{"compound": "Sr₂LiNSe", "space_group": "P4/mmm, no. 123", "method": "r²SCAN-L", "computed bandgap energy [eV]": 0.4}
{"compound": "Ti2Cr", "space_group": "Cmcm", "system": "+1.2% uniaxial strain along [010]", "method": "MN15-L", "computed bandgap energy [eV]": 0.0}
{"compound": "MgHfF₆ (magnesium hafnium fluoride)", "space_group": "C2/m, no. 12", "method": "HSE06", "computed bandgap energy [eV]": 9.7}
{"compound": "MgTaIr2", "space_group": "P4/mmm", "method": "HSE06", "computed bandgap energy [eV]": 0.0}